DFT results

Compound & System & Theory & Remark & Result \\
\hline
HfO$_{2}$(-111) (monoclinic, clean surface) & band of the antisymmetric C-H stretch of CH3 bonded to N (the lower in wavenumber of 2 such; one mode per cell) at the reacting site after the step SiMe3(NMe2) → SiMe3* + NMe2*, lateral cell size 1.3 nm² & DFT (PBEsol) & not checked against measurements; the product may have lower forms; rough, from few k-points & in-plane infrared intensity I$_{x}$ + I$_{y}$ per cell 94 km/mol \\
clean Si(111)-2×2 with adatoms & band of the antisymmetric deformation of SiH3 bonded to Si (2 modes per cell) at the reacting site after the step Si2H6(g) → Si2H5* + H* (at an adatom and the nearest rest atom (bare Si and bare Si)), 1.5 nm² cell & rev-vdW-DF2 & not checked against measurements; the product may have lower forms & I$_{IR}$ per cell (E ⊥ surface) 39 km/mol \\
Ge(100)-(2×1) with coadsorbed OH and H (one pair per dimer, all OH along one edge of the dimer row) & band of the antisymmetric Mo-O stretch of O bonded to Mo (mixed with the bend of OH bonded to Ge; one mode per cell) at the reacting site after the step O-H* + MoO2Cl2 → O-MoO2Cl* + HCl, lateral cell size 1.3 nm² & DFT (PBEsol) & not checked against measurements; the product may have lower forms; rough, from few k-points & in-plane infrared intensity I$_{x}$ + I$_{y}$ per cell 170 km/mol \\
α-cristobalite SiO2(101) with 4.9 single silanols per nm² & band of the antisymmetric C-H stretch of CH3 bonded to C (the lower in wavenumber of 2 such; 2 modes per cell) at the reacting site after the step O-H* + Hf(MeCp)2Me(OMe) → O-Hf(MeCp)2(OMe)* + CH4, 1.6 nm² cell & r2SCAN+rVV10 & not checked against measurements; the product may have lower forms & I$_{IR}$ per cell (E ⊥ surface) 0.3 km/mol \\